Compound	Symmetry	Case	Method	Remark	Result
CuAlI₃Br	Cm	1.5 GPa	DFT-LDA	-	hole conductivity effective mass (directional harmonic mean) 0.714 m₀
WSeTe	P3m1	-	HSE06@PBE	-	calculated VBM–CBM gap 0.7 eV
PbRuO₃	Pm3̄m	-	GGA-PBE	-	average volume per atom 13 Å³/atom
MgZn7Se8	Pm	-	GGA-PBE	-	hole conductivity effective mass (directional harmonic mean) 0.290 m₀
AuAl	Cmmm	-	r2SCAN+D3(BJ)	-	electronic density of states near the Fermi level (within about 0.2 eV) 0.195 states/eV per atom; mean Fermi speed 13.68 10⁵ m/s
PdNi₃SiGe₃	Pm	-	DFT-LDA	-	calculated VBM–CBM gap 0.0 eV
double perovskite Sr₂CrMoO₆	Fm3̄m	-	r2SCAN meta-GGA	-	formation energy -2.8 eV/atom
Ga₂SeS	P6̄m2	-	PBE+D3(BJ)	-	frequency of the lowest Γ-point optical mode (negative values denote imaginary frequencies) 21.23 cm-1
GdScO3	Pnma	+3% biaxial strain in the (001) plane, other dimensions held	rigid-ion Morse (force field)	-	strain energy 24.37 meV per atom; average in-plane stress (tensile positive) 9.436 GPa
In₂GaAlO₆	Cm	-	GGA-PBE	doubtful: it includes the strain energy of another functional's geometry	formation energy -1.8 eV/atom
LuNbO₄	P2₁	-	LDA (VWN)	-	effective mass of electrons 2.05 m₀
Cd₅HgTe₆	P3m1	-	LAK	doubtful: it includes the strain energy of another functional's geometry	formation energy -0.5 eV/atom